O diffusion along the Σ3(112)[1$\bar{1}$0] symmetric tilt GB in fcc Ir was studied in DFT-PBEsol (remark: the same calculation in r2SCAN missed its lab check), where its segregation energy relative to the most stable site in bulk Ir (negative = favourable) equals -0.87 eV.